Simulation summary

Calculations on La₂Ni₃ZnAs₄ in P4̄m2 with r²SCAN yield a permittivity at 633 nm (ε1) of 5.3 and a permittivity at 633 nm (ε2) of 18.
With r2SCAN+rVV10, we obtain for SbTe in P-3m1 a bulk modulus of 33 GPa.
Calculations on Sr₃Cu₄Zn₄ in Immm with r²SCAN yield a nearest neighbours (Cu–Cu) of 2.46 Å, a nearest neighbours (Cu–Zn) of 2.49 Å, a nearest neighbours (Sr–Zn) of 3.30 Å and a nearest neighbours (Sr–Cu) of 3.31 Å.
With r²SCAN, we obtain for Sc₅Au₄Zn in P4/mmm a nearest neighbours (Sc–Zn) of 2.89 Å and a nearest neighbours (Sc–Au) of 2.90 Å.
Calculations on Y2NbRu3 in Cmmm with r²SCAN yield a unscreened plasma energy of free electrons of 4.66 eV, a least unscreened plasma energy over polarisations of 4.37 eV, a lowest plasmon of 11.53 eV, a sunlight absorbed by an opaque piece of 44 %, a daylight through a 10 nm film of 20 % and a width of hyperbolic range of 0.00 eV.
Calculations on C2H9CoNO7P2 in P-1 with r2SCAN+U+rVV10 yield a quadrupole coupling size (Co) of 90.8 MHz and a highest NQR line (Co) of 18.6 MHz.
With r2SCAN+rVV10, we obtain for Y₃Sb₂Se in P3̄m1 a colour CIELAB (L*) of 66, a colour CIELAB (a*) of -3, a colour CIELAB (b*) of -2 and a colour CIELAB (C*) of 4.
With r²SCAN, we obtain for VRhIrPt in Pmmm a mean Bader charge (V) of 1.37 e, a mean Bader charge (Rh) of -0.20 e, a mean Bader charge (Ir) of -0.53 e and a mean Bader charge (Pt) of -0.65 e.
Calculations on TaFe2Rh in P4/mmm with r²SCAN yield a states at Fermi level with spin-orbit coupling of 0.58 per eV per atom and a cohesive energy with spin-orbit coupling of 5.66 eV/atom.
Calculations on Ba₃CeVS₆ in R3̄c with HSE06 yield a calculated band gap of 1.52 eV.
With r²SCAN, we obtain for IrPtSb₄ in P2₁/c an electrons per atom (filled shells, Ir 5d) of 8.2, a band centre from the Fermi level (filled shells, Ir 5d) of -2.53 eV, an electrons per atom (filled shells, Pt 5d) of 9.0, a band centre from the Fermi level (filled shells, Pt 5d) of -3.53 eV, an electrons per atom (filled shells, Sb 5s) of 1.7 and a band centre from the Fermi level (filled shells, Sb 5s) of -9.14 eV.
With r²SCAN, we obtain for MnAu in P4/mmm a mean Bader basin volume (Mn) of 11.3 Å³ and a mean Bader basin volume (Au) of 21.6 Å³.
Calculations on KTlSiTe₂S in C2/m with r2SCAN+rVV10 yield a mean Bader basin volume (K) of 23.0 Å³, a mean Bader basin volume (Tl) of 32.7 Å³, a mean Bader basin volume (Si) of 11.2 Å³, a mean Bader basin volume (Te) of 47.2 Å³ and a mean Bader basin volume (S) of 33.4 Å³.
With r²SCAN, we obtain for CaRh3B2 in P6/mmm a field gradient Vzz (Ca) of 5.57 ×10²¹ V/m², a field gradient's asymmetry (Ca) of 0.00, a quadrupole coupling size (Ca) of 5.49 MHz, a highest NQR line (Ca) of 1.18 MHz, a field gradient Vzz (Rh) of 2.41 ×10²¹ V/m² and a field gradient's asymmetry (Rh) of 0.99.
Calculations on C18H22CoN4O16 in P-1 with r2SCAN+rVV10 yield a volume of 9.8 Å³ per atom.
With r²SCAN, we obtain for Ti₃B₃N in Cmcm a shear modulus of 193 GPa, a Young's modulus of 461 GPa, a Poisson ratio of 0.19, a density of 4.79 g/cm³, a hydrostatic bulk modulus of 248 GPa and a universal anisotropy index of 0.15.
Calculations on TmBe₁₃ in Fm3̄c with r²SCAN yield a plasma frequency of 4.26 eV, a rms Fermi velocity of 6.11 ×10⁵ m/s and a resistivity times mean free path of 17.5 ×10⁻¹⁶ Ω m².
With r²SCAN, we obtain for Sr₂ZnNbO₆ in C2/m a states at the Fermi level per eV per atom of its element (Sr 4d) of 0.016, a states at the Fermi level per eV per atom of its element (Zn 3d) of 0.25, a states at the Fermi level per eV per atom of its element (Nb 4d) of 0.030 and a states at the Fermi level per eV per atom of its element (O 2p) of 0.44.
With r²SCAN, we obtain for Ag₆Zn in R3̄m a field gradient Vzz (Zn) of -0.19 ×10²¹ V/m², a field gradient's asymmetry (Zn) of 0.00, a quadrupole coupling size (Zn) of 0.565 MHz and a highest NQR line (Zn) of 0.170 MHz.
Calculations on GaMo4Se4S4 in F-43m with r²SCAN yield a density of 5.76 g/cm³.
With r2SCAN+rVV10, we obtain for Rb₃Sc₂CrTe₆ in C2/m an electron mass (at 17° from a) of 1.8 m_e, an electron mass (along b) of 2.2 m_e and an electron mass (at 17° from the normal to the ab plane) of 8.2 m_e.
With r²SCAN, we obtain for MoNiSi in P2₁/m an interband ε2 (3 eV) of 15 and an interband ε2 (5 eV) of 11.
Calculations on Hf₂ZrSb in Cmcm with r²SCAN yield an elastic constant (C11) of 139 GPa, an elastic constant (C12) of 79.5 GPa, an elastic constant (C13) of 103 GPa, an elastic constant (C22) of 212 GPa, an elastic constant (C23) of 82.4 GPa and an elastic constant (C33) of 141 GPa.
Calculations on Cs2TlMoCl6 in Fm-3m with r2SCAN+U+rVV10 yield a mean Bader charge (Cs) of 0.90 e, a mean Bader charge (Tl) of 0.77 e, a mean Bader charge (Mo) of 1.74 e and a mean Bader charge (Cl) of -0.72 e.